Calculated properties

r2SCAN+rVV10 predicts that atomic N adsorbed on AlN(10-10), with one OH on each top Al and one H on each top N (adsorbate loading of 1.08 per nm²) (remark: the surface is metastable, as it has a lower form; a bond of the surface opens) has a shortest bond from adsorbate N to surface Al of 1.92 Å and a shortest bond from adsorbate N to surface N of 1.39 Å.
LAK on r2SCAN+rVV10 geometries gives HfS2 (P-3m1) with Re on 4.17% of the Hf sites (6.2×10²⁰ cm⁻³) (bulk layered crystal, periodic array of neutral dopants, at the undoped r2SCAN+rVV10 lattice, no spin-orbit coupling) (remark: not checked against measurements) a dopant scattering potential for electrons (rms matrix element times cell volume, between states 1.00 Å⁻¹ apart and 0.00 eV from the band edge) of 13 eV Å³.
r2SCAN+rVV10 on rescaled rev-vdW-DF2 geometries predicts that substitutional Nb at a site 2.3 Å below the Pt(111) surface (remark: the same calculation in rev-vdW-DF2 missed its lab check on pure metals) has a substitution energy (Nb taken from solid Nb, Pt returned to solid Pt) of -3.95 eV and a segregation energy (from the like site 4.6 Å deep, negative if this site is favored) of -0.32 eV.
DD-r2SCAN gives a Ga vacancy defect next to F on the O site (Vac_Ga–F_O) in beta-gallium(III) oxide (with the Ga site 4-coordinated by O (⟨d⟩ = 1.84 Å) and the O site 3-coordinated by Ga (⟨d⟩ = 1.91 Å), net spin moment 1 μ_B at q = -1, 0 μ_B at q = -2, q = -2 metastable) (remark: such barriers missed their lab check, and real ones can be far lower) a classical capture barrier from the configuration-coordinate curves (electron capture at charge -1) of 0.23 eV and a Marcus capture barrier (electron capture at charge -1) of 0.22 eV.
G0W0@ωB97X-D3(BJ)//ωB97X-D3(BJ) gives gaseous SnMe3(iPr) (name: isopropyltrimethyltin) (remark: not checked against measurements) a binding energy of occupied level 14 (counted from the highest, with levels of like energy grouped) of 24.5 eV.
LC-ωPBE-D3(BJ)/SMD//B3LYP-D4 gives the wet chemical oxidation of the Si-Si bond of SiH2(SiH3)-SiH3 (Si cluster model) with aqueous H2SO5 (3 more explicit waters, c(etchant) = 1 mol/L, etchant preassembled, oxidation in one step) (remark: this method missed its lab check) a log10 of the Eyring rate per bond in s⁻¹ (25 °C, 1 mol/L of preassociated etchant) of -13.1.
DD-PBE0 on HSE06 geometries predicts that Rh in an interstitial position (Rh_i) in sapphire (aluminum oxide) (charge 0, spin 1/2, about C1 symmetry, nucleus: Rh with 5 O at 2.03 to 2.41 Å and 1 Al at 2.16 Å, part of the defect and with the most spin) (remark: transition-metal guests' couplings missed their lab check; the orbital term is left out, and may be large) has an isotropic ¹⁰³Rh hyperfine coupling a of 114 MHz and an axial ¹⁰³Rh hyperfine coupling b (A∥ = a + 2b) of 25.4 MHz.
r2SCAN+rVV10 gives Cl-covered Rh(100) at a coverage of 13.9 Cl atoms/nm², starting from the clean surface (A = 1.15 nm² per surface cell) (remark: a rebuilt layer, which a real surface needn't reach; from a provisional projection; its electronic state is in doubt; r2SCAN+rVV10's magnetism here may be an artefact) a mean ICOHP of the intact back bonds to Rh before the modification (surface Rh bonded to 2 Cl of the added atoms) of -1.32 eV and a mean ICOHP of the intact back bonds to Rh after the modification (surface Rh bonded to 2 Cl of the added atoms) of -1.21 eV.